Simulation summary

Li3PSe4 (space group Pmn21) (at 6 GPa) was studied in DFT-r2SCAN (remark: doubtful: two programs disagree under PBEsol), where its b-axis lattice constant equals 6.602 Å, its c-axis lattice parameter equals 6.270 Å, its ρ<sub>calc</sub> equals 3.839 g cm⁻³, its mean distance to the closest neighbouring atom equals 2.260 Å, its distance from phosphorus to the closest atom in its first coordination shell equals 2.176 Å and its distance from P to its farthest first-shell neighbor equals 2.187 Å.